First-principles data

gaseous OsH3⁻, triplet, anion of: osmium trihydride
functional: ωB97X-D3(BJ)
remark: a ground state's spin is unsure
ZPVE: 0.408 eV

gaseous InCl2(dmae)⁺, doublet, rearranged, cation of: dichloro(2-dimethylaminoethoxo)indium
functional: ωB97X-D3(BJ)
ZPVE: 3.970 eV

gaseous CrCl3⁺, triplet, cation of: chromium trichloride
functional: ωB97X-D3(BJ)
ZPVE: 0.112 eV

gaseous Nb(O)Me2, name: dimethyloxoniobium
functional: ωB97X-D3(BJ)
ZPVE: 1.951 eV